Calculated properties

Formula	Symmetry	Theory	Electron effective mass along the a axis [m_0]	Electron effective mass along [010] [m_0]	me* along c [m_0]
orthorhombic Cu2S2SeSi	Imm2	r²SCAN	0.16	0.77	1.6